- an O dangling bond (backed by one Hf) with added H near the interface of amorphous HfO2 on monolayer MoS2, 2.0 Å into the amorphous HfO2 from interface 1: HISS (remark: one site in one model; shallow levels aren't counted; a lower structure may be missing) stable charge across the gap of monolayer MoS2 0.00 e